Computed values

When the point defect V_Rb⁰ in rubidium potassium cadmium arsenide RbKCd₂As₂ (No. 164) (24-atom cell, chemical potentials of the pure elements) is calculated with r²SCAN, the energy of formation is 2.26 eV.
We ran GGA-PBEsol on the point defect V_N⁰ (site 3 of 3) in Ga₆N₃P₂As (No. 6) (24-atom cell, chemical potentials of the pure elements) and found that its energy of formation is 1.85 eV.
When the point defect V_Ag⁰ in intermetallic Au₂Ag (No. 141) (supercell size: 24 atoms, chemical potential limit: Au-rich) is calculated with PET-MAD-S 1.6 (machine-learned potential), the energy of formation is 0.58 eV.
When the point defect V_Se⁰ (site 3 of 3) in Ag₂FeGeSe₄ (No. 31) (32-atom cell, chemical potentials of the pure elements) is calculated with GGA-PBEsol, the energy of formation is 2.18 eV.
When a neutral F vacancy (site 1 of 3) in Mn3ZnF8 (C222) (36-atom cell, from the pure elements) is calculated with r²SCAN (remark: not the ground state), the energy of formation is 5.61 eV.
We ran GGA-PBEsol on the point defect N_C⁰ in Nb₂MoCN₂ (No. 156) (24-atom cell, chemical potentials of the pure elements) and found that its energy of formation is -1.25 eV.
We ran HSE on the point defect La_Ba⁰ (8-fold site) in intermetallic Ba₃LaAu₄ (No. 123) (32-atom cell, chemical potentials of the pure elements) (remark: doubtful: it includes the strain energy of another functional's geometry) and found that its energy of formation is -0.18 eV.
We ran PET-MAD-S 1.6 (machine-learned potential) on the point defect V_Y⁰ (16-fold site) in intermetallic YAgAl₂ (No. 12) (36-atom cell, chemical potentials of the pure elements) and found that its energy of formation is 2.75 eV.
When the point defect V_Rh⁰ in intermetallic MgY₂Rh (No. 123) (32-atom cell, chemical potentials of the pure elements) is calculated with r2SCAN+SOC (remark: doubtful: it includes the strain energy of another functional's geometry), the energy of formation is 1.88 eV.
We ran GGA-PBEsol on a neutral Si vacancy in Pd5Si (Cmcm) (36-atom cell, Si-rich) and found that its energy of formation is 2.79 eV.
We ran GGA-PBEsol on the point defect Au_Cu⁰ in intermetallic BaAuCu (No. 187) (24-atom cell, chemical potentials of the pure elements) and found that its energy of formation is -0.89 eV.
When the point defect V_Sc⁰ (14-fold site) in intermetallic Sc₃CoCu₂ (No. 65) (24-atom cell, chemical potentials of the pure elements) is calculated with r²SCAN, the energy of formation is 2.34 eV.
When the point defect Ta_Ru⁰ in intermetallic Ta₃NbW₂Ru₂ (No. 25) (32-atom cell, chemical potentials of the pure elements) is calculated with GGA-PBEsol, the energy of formation is 0.56 eV.
When the point defect V_Ta⁰ (site 2 of 3) in tantalum molybdenum carbide Ta₃Mo₃C₄ (No. 99) (40-atom cell, chemical potentials of the pure elements) is calculated with r2SCAN+SOC, the energy of formation is 3.98 eV.
When the point defect Mg_In⁰ in intermetallic Mg₃In (No. 194) (supercell size: 24 atoms, chemical potential limit: In-rich) is calculated with r2SCAN+D4 (remark: doubtful: it includes the strain energy of another functional's geometry), the energy of formation is 0.70 eV.
We ran r²SCAN on the point defect V_Ru⁰ (next to 7 Ti and 1 W) in intermetallic Ti₃WRu₄ (No. 166) (32-atom cell, chemical potentials of the pure elements) and found that its energy of formation is 1.71 eV.
We ran r2SCAN+D3(BJ) on a neutral Al-on-Sb antisite (site 1 of 2) in Al2PSb (R3m) (72-atom cell, from the pure elements) (remark: doubtful: it includes the strain energy of another functional's geometry) and found that its energy of formation is 2.29 eV.
When the point defect Snᵢ⁰ in zirconium tin sulfide Zr₅Sn₃S (No. 193) (36-atom cell, chemical potentials of the pure elements) is calculated with r2SCAN+D3(BJ) (remark: doubtful: it includes the strain energy of another functional's geometry), the energy of formation is 5.28 eV.
We ran MACE-MPA-0 (machine-learned potential) on the point defect V_Ti⁰ in intermetallic Ti₂PtPd (No. 65) (32-atom cell, chemical potentials of the pure elements) and found that its energy of formation is 1.76 eV.
We ran GGA-PBEsol on a neutral Co-on-Fe antisite (next to 8 Co) in Fe5Co7Pt2 (C2/m) (28-atom cell, from the pure elements) (remark: doubtful: it relaxed to a cell whose proportions differ from the given one's by over 8%) and found that its energy of formation is 0.39 eV.
We ran GGA-PBEsol on a neutral Al-on-Pt antisite in Pt2CuAl6 (Immm) (36-atom cell, from the pure elements) (remark: doubtful) and found that its energy of formation is 2.74 eV.
When the point defect Sb_As⁰ in HfZrSbAs (No. 186) (32-atom cell, chemical potentials of the pure elements) is calculated with BEEF-vdW (remark: doubtful: it includes the strain energy of another functional's geometry), the energy of formation is 1.58 eV.
When the point defect V_Au⁰ in intermetallic HfNiAuAl (No. 164) (32-atom cell, chemical potentials of the pure elements) is calculated with r2SCAN+SOC, the energy of formation is 1.82 eV.
We ran r2SCAN+SOC on a neutral Al-on-Mg antisite in MgGa2Al2 (I4/mmm) (45-atom cell, from the pure elements) (remark: doubtful: it includes the strain energy of another functional's geometry) and found that its energy of formation is 1.14 eV.